Computed values

(101) face of alpha-cristobalite SiO2 carrying 4.9 hydroxyls per square nanometre as single silanols, C atom (bonded to H, O and 2 C; one of 4 alike) of intact adsorbed Zr(OiPr)4, surface coverage 0.61 nm⁻² by r2SCAN ΔSCF on r2SCAN+rVV10 geometries (remark: its lab check passed, but had no case like this; at best metastable, as a reacted form is lower) → C 1s core ionization energy (relative to the vacuum level of the surface with no adsorbate, calibrated using one experimental peak) 291.36 eV
HfO2 (amorphous, 6.7 surface OH per nm²), F atom (bonded to C; one of 5 alike) of intact adsorbed hexafluoroacetylacetone (enol), surface coverage 0.84 nm⁻² by r2SCAN ΔSCF on r2SCAN+rVV10 geometries (remark: not checked against measurements; one small patch, and a learned potential made the glass; at best metastable, as a reacted form is lower; a bond of the surface opens) → F 1s chemical shift relative to F bonded to C in gas-phase Hhfac, mean over 5 alike atoms -1.52 eV, initial-state part of the F 1s shift (relative to F bonded to C in gaseous Hhfac, a mean over 5 such atoms) -0.42 eV, final-state (screening) part of the F 1s shift (relative to F bonded to C in gaseous Hhfac, a mean over 5 such atoms) -1.10 eV